the second transition state in the aqueous cleavage of the Zr-N bond of Zr(OH)3-NH2 (a cluster model of the oxidised surface of a nitride of Zr) by F⁻, 3 further explicit waters, etchant at 1 mol/L, a path on which the metal first binds the new group; at this point: Zr-N breaks
functional: ωB97M-V/SMD//B3LYP-D4
Zr-N Wiberg bond order (bond to the leaving group): 0.08
intrinsic atomic orbital charge on the central Zr: 1.75 e
intrinsic atomic orbital charge on the leaving N: -0.85 e

second transition state in the aqueous cleavage of the Zr-N bond of ZrF3-NHZr(OH)3 (a cluster model of the oxidised surface of a nitride of Zr) by HF with H3O⁺, 3 further explicit waters, etchant at 1 mol/L, its parts already together, a path on which the metal first binds the new group; at this point: Zr-N breaks and H transfer
functional: ωB97M-V/SMD//B3LYP-D4
Zr-N Wiberg bond order (bond to the leaving group): 0.05
intrinsic atomic orbital charge on the central Zr: 1.94 e
intrinsic atomic orbital charge on the leaving N: -0.91 e

third transition state in the aqueous cleavage of the Zr-N bond of Zr(OH)3-NH2 (a cluster model of the oxidised surface of a nitride of Zr) by H3PO4, 3 further explicit waters, etchant at 1 mol/L, a path on which the metal first binds the new group; at this point: Zr-N breaks and H transfer
functional: ωB97M-V/SMD//B3LYP-D4
Zr-N Wiberg bond order (bond to the leaving group): 0.10
intrinsic atomic orbital charge on the central Zr: 1.74 e
intrinsic atomic orbital charge on the leaving N: -0.84 e

the intermediate in the aqueous cleavage of the Zr-N bond of Zr(OH)3-NH2 (a cluster model of the oxidised surface of a nitride of Zr) by HCl, 3 further explicit waters, etchant at 1 mol/L, its parts already together, a path on which the metal first binds the new group; at this point: with the bond whole and a new group other than water on the metal
functional: ωB97M-V/SMD//B3LYP-D4
Zr-N Wiberg bond order (bond to the leaving group): 0.33
intrinsic atomic orbital charge on the central Zr: 1.62 e
intrinsic atomic orbital charge on the leaving N: -0.80 e
Zr-Cl Wiberg bond order (new bond): 0.57